Computed values

La2Rh4AlGe3 (space group P-4m2), neutral Al vacancy, 40-atom cell; r2SCAN; average outward displacement of the defect's nearest neighbors -0.085 angstrom; largest host-atom relaxation distance 0.087 angstrom
tetragonal MnPdNiGa intermetallic (space group I-4m2), (100) facet, thickness t = 5.7 Å; r2SCAN+rVV10; DOS near E_F (about ±0.2 eV) 0.555 states/eV per atom; spin polarisation of the electronic states near the Fermi level -19.82 %; highest spin magnetic moment among all atomic sites 4.348 μB